First-principles data

We ran PBEsol on MgIn2SiTeSe3 (Cm) and found that its mean distance d_avg of the 14 nearest atoms from the In site is 3.579 Å.